Compound  System  Method  Remark  Initial-state O 1s core-level binding energy shift relative to the O average in the defect-free film [eV]  Initial-state oxygen 1s core-electron binding energy minus that of the same atom without the defect [eV]
amorphous mixed oxide of indium, gallium and zinc in the atomic proportions 5:1:3  O atom (bonded to 1 In, 1 Ga and 1 Zn; 2.45 Å from the defect) at interstitial H (charge -1; as H on metal; nearest metals In at 2.0 Å, In at 2.1 Å, In at 2.3 Å, Zn at 2.8 Å and Ga at 3.4 Å)  r2SCAN meta-GGA  not checked against measurements; a learned potential made the glass; usually not the lowest form at this charge; without the cell's charged background, about 0.2 eV higher per unit of positive charge; with the core hole its sign may differ  0.09  0.17
amorphous In2O3  O atom (bonded to 4 In; 3.82 Å from the defect) at interstitial H (charge +1; as a hydroxyl; nearest metals In at 2.9 Å, In at 2.9 Å, In at 2.9 Å, In at 3.1 Å and In at 3.1 Å)  r2SCAN meta-GGA  not checked against measurements; a learned potential made the glass; without the cell's charged background, about 0.2 eV higher per unit of positive charge; with the core hole its sign may differ  0.55  0.17
InGaZnO$_{4}$ quenched into the amorphous state at 270 K ps⁻¹  O atom (bonded to 1 In and 3 Zn; 2.65 Å from the defect) at interstitial H (charge +1; as a hydroxyl; nearest metals Zn at 2.4 Å, Zn at 2.5 Å, Ga at 2.6 Å, In at 2.8 Å and Zn at 2.8 Å)  r2SCAN meta-GGA  not checked against measurements; a learned potential made the glass; includes a lasting rearrangement of the glass; without the cell's charged background, about 0.2 eV higher per unit of positive charge; with the core hole its sign may differ  -0.30  -0.01
amorphous In-Ga-Zn oxide (In:Ga:Zn = 4:2:3)  O atom (bonded to 1 In, 1 Ga and 2 Zn; 2.50 Å from the defect) at interstitial H (charge -1; as a hydroxyl; nearest metals In at 2.3 Å, Zn at 2.5 Å, In at 2.6 Å, Zn at 2.8 Å and In at 2.9 Å)  r2SCAN meta-GGA  not checked against measurements; a learned potential made the glass; metals trap two of the electrons, and in HSE06 such forms are almost never as stable as charge +1; includes a lasting rearrangement of the glass; without the cell's charged background, about 0.2 eV higher per unit of positive charge; with the core hole its sign may differ  0.76  0.28
amorphous mixed oxide of indium, gallium and zinc in the atomic proportions 1:2:1  O atom (bonded to 1 In and 2 Ga; to 2 In and 2 Ga without the defect; 2.70 Å from the defect) at interstitial H (charge -1; as a hydroxyl; nearest metals Ga at 2.3 Å, In at 2.5 Å, Ga at 2.6 Å, In at 2.8 Å and Ga at 2.9 Å)  r2SCAN meta-GGA  not checked against measurements; a learned potential made the glass; it may ionize in a larger cell; metals trap two of the electrons, and in HSE06 such forms are almost never as stable as charge +1; includes a lasting rearrangement of the glass; without the cell's charged background, about 0.2 eV higher per unit of positive charge; with the core hole its sign may differ  0.07  -0.60
In-Ga-O in the amorphous phase (In:Ga at. ratio 3:1)  O atom (bonded to 2 In and 1 Ga; 2.55 Å from the defect) at interstitial H (charge -1; as a hydroxyl; nearest metals In at 2.6 Å, Ga at 2.8 Å, Ga at 2.8 Å, In at 2.9 Å and Ga at 3.0 Å)  r2SCAN meta-GGA  not checked against measurements; a learned potential made the glass; it may ionize in a larger cell; metals trap two of the electrons, and in HSE06 such forms are almost never as stable as charge +1; without the cell's charged background, about 0.2 eV higher per unit of positive charge; with the core hole its sign may differ  -0.29  -0.20
amorphous mixed oxide of indium, gallium and zinc in the atomic proportions 2:2:1  O atom (bonded to 2 In, 1 Ga and 1 Zn; 2.51 Å from the defect) at interstitial H (charge -1; as H on metal; nearest metals In at 1.9 Å, In at 2.0 Å, Ga at 2.8 Å, Ga at 3.0 Å and In at 3.3 Å)  r2SCAN meta-GGA  not checked against measurements; a learned potential made the glass; usually not the lowest form at this charge; without the cell's charged background, about 0.2 eV higher per unit of positive charge; with the core hole its sign may differ  -0.35  -0.12
amorphous In-Ga-Zn oxide (In:Ga:Zn = 1:1:4)  O atom (bonded to 2 Ga and 1 Zn; 2.90 Å from the defect) at an O vacancy (charge 0; the missing O was bonded to 2 Ga and 1 Zn; nearest metals Ga at 1.4 Å, Ga at 1.6 Å, Zn at 1.7 Å, Ga at 3.1 Å and Ga at 3.5 Å)  r2SCAN meta-GGA  not checked against measurements; a learned potential made the glass; with the core hole its sign may differ  -0.04  0.01